Compound & Symmetry & Case & Functional & Remark & Surface energy per unit area [J/m^2] \\
\hline
IrSn4 & Ccce & (010) surface, 17.2 Å film & vdW-DF-cx & doubtful: it includes the strain energy of another functional's geometry & 0.86 \\
BiAgOSe & P4/nmm & (101) surface plane, d$_{slab}$ = 11.0 Å & PBEsol & - & 0.67 \\
scandium titanium oxide (Sc$_{2}$TiO$_{5}$) & Cmcm & (001) surface plane, d$_{slab}$ = 15.0 Å & HSE03 & doubtful: it includes the strain energy of another functional's geometry & 1.16 \\
Sc-Hf-Zn compound ScHf$_{4}$Zn$_{5}$ & P4/mmm & (110) surface plane, d$_{slab}$ = 6.9 Å & PBEsol & - & 1.83 \\
BiLaO$_{2}$Se & P2$_{1}$/m & (010) surface plane, d$_{slab}$ = 4.1 Å & PBEsol & - & 0.52 \\
NbNiAl2 & I-4m2 & (100) surface, 5.7 Å film & PET-OMat-S (machine-learned potential) & - & 1.80 \\
CuBaSF & P4/nmm & (100) surface plane, d$_{slab}$ = 12.1 Å & HSE06 & - & 0.46 \\
lithium rhodium selenide (LiRhSe$_{2}$) & P$\bar{3}$m1 & (10$\bar{1}$0) surface plane, d$_{slab}$ = 9.8 Å & N12 & - & 0.71 \\
Ga-Sn compound Ga$_{8}$Sn & I4/mmm & (101) surface plane, d$_{slab}$ = 8.0 Å & HSE12 & doubtful: it includes the strain energy of another functional's geometry & 0.39 \\
calcium titanium tungsten oxide (CaTi$_{2}$WO$_{8}$) & C2/m & (010) surface plane, d$_{slab}$ = 9.6 Å & HSEsol+SOC & doubtful: it includes the strain energy of another functional's geometry & 1.03 \\
potassium oxide (KO) & Cmce & (110) surface plane, d$_{slab}$ = 7.2 Å & HISS & doubtful: it includes the strain energy of another functional's geometry & 0.38 \\
Pt-Ni-Cu compound PtNi$_{2}$Cu$_{3}$ & P3m1 & (11$\bar{2}$0) surface plane, d$_{slab}$ = 7.8 Å & HSE06 & doubtful: it includes the strain energy of another functional's geometry & 1.58 \\
cadmium fluoride (CdF$_{2}$) & P4$_{2}$/mnm & (110) surface plane, d$_{slab}$ = 14.5 Å & r2SCAN & - & 0.51 \\
V-In compound V$_{2}$In & I4/mmm & (100) surface plane, d$_{slab}$ = 4.7 Å & HSE12s & doubtful: it includes the strain energy of another functional's geometry & 1.96 \\
delafossite AlAgO$_{2}$ & R$\bar{3}$m & (10$\bar{1}$0) surface plane, d$_{slab}$ = 5.0 Å & PET-MAD-S 1.6 (machine-learned potential) & - & 1.67 \\
potassium lithium indium arsenide (K$_{2}$LiInAs$_{2}$) & Cmce & (110) surface plane, d$_{slab}$ = 14.8 Å & optPBE-vdW & doubtful: it includes the strain energy of another functional's geometry & 0.55 \\